DFT results

Within RPBE, Be diffusion along the coincidence interface of Rh(111) with Ti-terminated TiN(111) (matched at 16:13 surface cells, rotated by 13.9°, TiN strained by -0.4% and -0.4%) (remark: the same calculation in r2SCAN missed its lab check; an idealized interface; metastable, as the host can rebuild around the defect) is found to have an activation energy for migration of the Be–vacancy pair on Rh sites along [-101] of 1.31 eV and an activation energy for migration of the Be–vacancy pair on Rh sites along [1-21] of 1.31 eV.